[GGA-PBEsol] Zr2AsN (P4/mmm), (110) surface, 10.1 Å film: electronic density of states near the Fermi level (within about 0.2 eV) = 0.467 states/eV per atom
[r²SCAN] hexagonal RuAl6Si2 (#189): electronic density of states near the Fermi level (within about 0.2 eV) = 0.277 states/eV per atom
[r2SCAN+D3(BJ)] tetragonal Y5Te (#123): electronic density of states near the Fermi level (within about 0.2 eV) = 1.472 states/eV per atom
[HISS] rhombohedral ordered ScTe0.5Se0.5 (#166): electronic density of states near the Fermi level (within about 0.2 eV) = 0.412 states/eV per atom, mean magnitude of the group velocity on the Fermi surface = 4.155 10⁵ m/s
[rev-vdW-DF2] orthorhombic La2Ru2Al(100) (#71), 8.0 Å slab: electronic density of states near the Fermi level (within about 0.2 eV) = 0.690 states/eV per atom
[r²SCAN] tetragonal HfPd2Si2(100) (#139), 7.8 Å slab: electronic density of states near the Fermi level (within about 0.2 eV) = 0.577 states/eV per atom
[HSE03] tetragonal MgScZr2(110) (#99), 11.1 Å slab: electronic density of states near the Fermi level (within about 0.2 eV) = 1.300 states/eV per atom
[GGA-PBEsol] BaMg2Au, (001) film, about 13 Å thick (on the ordered crystal's own axes), with Cd for the outermost Mg: electronic density of states near the Fermi level (within about 0.2 eV) = 0.634 states/eV per atom
[HSE] CoNbGe2 (P4/nmm): electronic density of states near the Fermi level (within about 0.2 eV) = 0.321 states/eV per atom
[HISS] hexagonal Sc2Co3Si(10-10) (#194), 4.3 Å slab: electronic density of states near the Fermi level (within about 0.2 eV) = 0.319 states/eV per atom, max. atomic spin moment ms = 1.894 Bohr magnetons
[GGA-PBEsol] tetragonal PtNi5(101) (#123), 12.5 Å slab: electronic density of states near the Fermi level (within about 0.2 eV) = 1.663 states/eV per atom, spin polarization near EF = -73.93 %, max. atomic spin moment ms = 0.827 Bohr magnetons
[GGA-PBEsol] Ni4Al (Imma), (001) surface, 5.9 Å film: electronic density of states near the Fermi level (within about 0.2 eV) = 1.242 states/eV per atom, spin polarization near EF = -45.90 %, max. atomic spin moment ms = 0.340 Bohr magnetons
[r²SCAN] inverse Heusler Mn2CoSb(110), 8.3 Å slab: electronic density of states near the Fermi level (within about 0.2 eV) = 0.469 states/eV per atom, spin polarization near EF = -12.25 %, max. atomic spin moment ms = 3.865 Bohr magnetons
[WC] Sc3Zr, thin film exposing the (0001) face, approximately 8 Å thick: electronic density of states near the Fermi level (within about 0.2 eV) = 1.754 states/eV per atom
[GGA-PBEsol] monoclinic Co3PdNi6(010) (#11), 7.0 Å slab: electronic density of states near the Fermi level (within about 0.2 eV) = 1.312 states/eV per atom, spin polarization near EF = -80.43 %, max. atomic spin moment ms = 1.941 Bohr magnetons
[TASK] tetragonal FeCoPd2 (#139): electronic density of states near the Fermi level (within about 0.2 eV) = 0.587 states/eV per atom, mean magnitude of the group velocity on the Fermi surface = 4.340 10⁵ m/s, spin polarization near EF = -61.41 %, max. atomic spin moment ms = 3.380 Bohr magnetons